Simulation summary

| Formula | Symmetry | Case | Functional | Remark | Surface energy [J/m^2] |
|---|---|---|---|---|---|
| kotulskite (PdTe) | P63/mmc | (10-10) surface, 14.4 Å film | SOGGA | - | 0.63 |
| Mn3Ge2(10-11) surface | R-3m | 8.4 Å thick layer | DFT-r2SCAN | doubtful | 1.19 |
| CoAuCu4Sn6(10-10) surface | P-3m1 | 7.1 Å thick layer | HISS | doubtful: it includes the strain energy of another functional's geometry | 0.98 |
| PtNiCu2Al6(0 1 0) surface | Cm | 6.2 Å thick layer | DFT-HSE06 | doubtful: it includes the strain energy of another functional's geometry | 1.44 |
| Ag2Cu5(1 0 0) surface | I4/mmm | 5.5 Å thick layer | EAM (force field) | - | 1.23 |
| Ti2V3Si4(0 1 0) surface | P2_1/c | 9.6 Å thick layer | DFT-HSE06 | doubtful: it includes the strain energy of another functional's geometry | 2.72 |
| HfZrO(11-20) surface | P3m1 | 4.8 Å thick layer | DFT-r2SCAN | - | 1.97 |
| NbRuP(0 0 1) surface | Pnma | 14.3 Å thick layer | BEEF-vdW | doubtful: it includes the strain energy of another functional's geometry | 2.68 |